First-principles data

Calculations on Na3ClI2 (space group P-3m1, trigonal) ((0001)-plane biaxial strain: +3%) with PBE yield a volume of 31.6 Å³/atom.
With GFN1-xTB (tight binding), we obtain for Si2CGe (space group P-4m2, tetragonal) (ε_[110] = +1%, uniaxial) a volume of 16.3 Å³/atom.